formula & symmetry & case & functional & remark & result \\
\hline
HfN & Fm-3m & interstitial C, most stable site, C taken from diamond & r²SCAN+rVV10 on rescaled r²SCAN geometries & not checked against measurements & energy of solution ΔE$_{sol}$ (ZPE not included) 4.10 eV \\
Ni & No. 225 & P–vacancy complex, ferromagnetic host, phosphorus adjacent to 12 nickel atoms, counting the energy to form the vacancy, supplied by PH$_{3}$ giving off H$_{2}$ & RPBE & not checked against measurements & energy of solution ΔE$_{sol}$ (ZPE not included) -0.69 eV; heat of solution with zero-point correction -0.89 eV \\
interstitial Co in amorphous Si$_{4}$O$_{5}$N$_{2}$ & - & charge state +2, E$_{F}$ at midgap, averaged over the lowest-energy site of each cell & HSE06 on r²SCAN geometries & not checked against measurements; a learned potential made the glass & insertion energy relative to an isolated Co atom -0.97 eV \\
interstitial B in amorphous TaB$_{2}$ & - & inserted into the largest voids, then relaxed, average over sites & RPBE on r²SCAN geometries & not checked against measurements; a learned potential made the glass & insertion energy relative to bulk B 0.38 eV \\
interstitial Ti in amorphous Hf$_{41}$Si$_{11}$N$_{48}$ & - & inserted into the largest voids, then relaxed, average over sites & r²SCAN & not checked against measurements; a learned potential made the glass & insertion energy relative to bulk Ti -0.12 eV \\
MoN & No. 62 & sulfur interstitial, lowest-energy site, S kicks out N and occupies its site, S coordinated by 6 Mo and 7 N, host N displaced off-lattice, S referenced to H$_{2}$S with H$_{2}$ as by-product & r²SCAN & not checked against measurements; the defect's cell may have distorted, which slightly raises its energy; the small cell strains the interstitial, raising its energy & energy of solution ΔE$_{sol}$ (ZPE not included) 4.26 eV; heat of solution with zero-point correction 4.21 eV \\
Ta$_{4}$N$_{3}$ & No. 139 & manganese-on-nitrogen substitution, vacancy-ordered rock-salt structure, lowest-energy inequivalent site & RPBE on r²SCAN geometries & not checked against measurements & dissolution energy of Mn with bulk Mn and N$_{2}$ as reference states 5.63 eV \\
PtAl2 & Fm-3m & W on Al's site, rich limits set by the pure elements or spontaneous vacancies, ignoring other compounds & PBEsol on r²SCAN geometries & not checked against measurements & dissolution energy of W from bulk W (Pt-rich) 1.39 eV; dissolution energy of W from bulk W (Al-rich) 2.69 eV \\
one Pt interstitial in FSG (SiOF) with 7% F & - & charge state +1, E$_{F}$ at midgap, averaged over the lowest-energy site of each cell & PBEsol on r²SCAN geometries & not checked against measurements; the glass is a bond-switching model & insertion energy relative to bulk Pt 5.11 eV; insertion energy relative to an isolated Pt atom -1.31 eV \\
interstitial Ir in amorphous LaAlO$_{3}$ & - & q = 0, average of the lowest-energy sites of the cells & PBEsol on r²SCAN geometries & not checked against measurements; a learned potential made the glass & insertion energy relative to bulk Ir 3.61 eV; insertion energy relative to an isolated Ir atom -4.76 eV \\
an extra Y atom in hydrogenated amorphous silicon carbonitride (SiCN:H) with 21% H & - & charge +1, Fermi level at mid-gap, mean over cells' lowest sites & HSE06 on r²SCAN geometries & not checked against measurements; the glass is a bond-switching model; the guest binds to a flaw of the glass in some cells; the glass settled further in some cells & insertion energy relative to an isolated Y atom -6.08 eV \\
RuSi & Pm-3m & Ar trapped at a vacancy of Si, Ar next to 8 Ru and 6 Si, including the vacancy's formation, Ar taken from Ar gas, removed Si referred to the pure element & PBEsol on rescaled r²SCAN geometries & not checked against measurements & energy of solution ΔE$_{sol}$ (ZPE not included) 7.31 eV; impurity solution energy after r2SCAN zero-point correction 7.36 eV \\
Pd$_{2}$Si & No. 189 & platinum-on-silicon substitution, lowest-energy inequivalent site & RPBE on r²SCAN geometries & not checked against measurements & heat of solution of platinum (references: bulk Pt and bulk Si) 1.67 eV \\
MoC & No. 187 & germanium-on-molybdenum substitution, Δμ$_{i}$ ≤ 0 and vacancy E$_{f}$ ≥ 0 as the only bounds on the rich limits, no limits from other compounds & r²SCAN & not checked against measurements & dissolution energy of Ge from bulk Ge (Mo-rich) 5.27 eV; dissolution energy of Ge from bulk Ge (C-rich) 4.84 eV \\
TiSi2 & Fddd & interstitial S, most stable site, S taken from H2S with release of H2 & RPBE on rescaled r²SCAN geometries & not checked against measurements; the lowest interstitial has a host atom off its site, which may take a high barrier to reach & energy of solution ΔE$_{sol}$ (ZPE not included) 2.79 eV; impurity solution energy after r2SCAN zero-point correction 2.71 eV \\
Nb$_{2}$N & No. 162 & palladium-on-nitrogen substitution, lowest of the nonequivalent sites, elemental-reference or zero-vacancy-energy bounds for the rich limits, equilibrium with other compounds disregarded & PBEsol on r²SCAN geometries & not checked against measurements & dissolution energy of Pd from bulk Pd (Nb-rich) 4.25 eV; dissolution energy of Pd from bulk Pd (N-rich) 7.46 eV \\
TiC & No. 225 & palladium-on-titanium substitution & PBEsol on r²SCAN geometries & not checked against measurements & heat of solution of palladium (references: bulk Pd and bulk Ti) 4.93 eV \\
TiB$_{2}$ & No. 191 & carbon interstitial, most stable site, C taken from diamond & r²SCAN+rVV10 on rescaled r²SCAN geometries & not checked against measurements & energy of solution ΔE$_{sol}$ (ZPE not included) 6.27 eV \\
interstitial Nb in amorphous Ru$_{50}$Zr$_{50}$ & - & inserted into the largest voids, then relaxed, average over sites & r²SCAN & not checked against measurements; a learned potential made the glass & insertion energy relative to bulk Nb 0.61 eV \\
Ta$_{5}$N$_{6}$ & No. 193 & rhenium-on-tantalum substitution, lowest-energy inequivalent site & optB86b-vdW on r²SCAN geometries & not checked against measurements & heat of solution of rhenium (references: bulk Re and bulk Ta) 2.85 eV \\
TaSi$_{2}$ & No. 180 & P at a vacancy trap on the Si sublattice, P coordinated by 5 Ta and 7 Si, vacancy formation energy included, P from PH$_{3}$ releasing H$_{2}$, removed Si referenced to elemental Si & RPBE on rescaled r²SCAN geometries & not checked against measurements & energy of solution ΔE$_{sol}$ (ZPE not included) 0.27 eV; impurity solution energy after r2SCAN zero-point correction 0.09 eV \\
MoP & P-6m2 & interstitial Ir & r²SCAN & not checked against measurements & heat of solution of Ir from bulk iridium 5.53 eV \\
RuO$_{2}$ & No. 136 & He at a vacancy trap on the O sublattice, He coordinated by 3 Ru and 1 O, vacancy formation energy included, He referenced to He gas and removed O to elemental O & r²SCAN & not checked against measurements; run without spin, though r2SCAN would give the crystal moments; it has a very soft mode at the vacancy, so its vibrations are rough & heat of solution with zero-point correction 4.72 eV \\
Mo3Si & Pm-3n & Bi on Si's site & PBEsol on r²SCAN geometries & not checked against measurements & heat of solution of bismuth (references: bulk Bi and bulk Si) 3.75 eV \\
Ta$_{2}$C & No. 164 & iron-on-tantalum substitution & r²SCAN & not checked against measurements & heat of solution of iron (references: bulk Fe and bulk Ta) 2.46 eV \\
ZrB$_{2}$ & No. 191 & rhodium interstitial & r²SCAN & not checked against measurements; may not be converged with the cell's size; it pushes an atom of B off its site & heat of solution of Rh from bulk rhodium 7.34 eV \\
IrSi & No. 62 & titanium-on-iridium substitution & r²SCAN & not checked against measurements & heat of solution of titanium (references: bulk Ti and bulk Ir) -0.02 eV \\
an extra Ni atom in amorphous La2O3 & - & charge +3, Fermi level at mid-gap, mean over cells' lowest sites & r²SCAN & not checked against measurements; a learned potential made the glass; the glass settled further in some cells & insertion energy relative to bulk Ni 2.03 eV; insertion energy relative to an isolated Ni atom -2.56 eV \\
interstitial Rh in amorphous Zr$_{2}$Al$_{2}$O$_{7}$ & - & q = 0, average of the lowest-energy sites of the cells & r²SCAN+rVV10 on r²SCAN geometries & not checked against measurements; a learned potential made the glass & insertion energy relative to bulk Rh 2.86 eV; insertion energy relative to an isolated Rh atom -2.93 eV \\
an extra Rh atom in amorphous MgAl2O4 & - & charge +2, Fermi level at mid-gap, mean over cells' lowest sites & r²SCAN & not checked against measurements; a learned potential made the glass & insertion energy relative to bulk Rh 3.69 eV; insertion energy relative to an isolated Rh atom -1.72 eV \\
Ag & No. 225 & substitutional silicon impurity & r²SCAN & not checked against measurements & heat of solution of Si from bulk silicon 0.84 eV \\
interstitial Mo in amorphous Y$_{2}$O$_{3}$ & - & charge state +5, E$_{F}$ at midgap, averaged over the lowest-energy site of each cell & PBEsol on r²SCAN geometries & not checked against measurements; a learned potential made the glass; the glass settled further in some cells & insertion energy relative to bulk Mo 1.47 eV; insertion energy relative to an isolated Mo atom -5.65 eV \\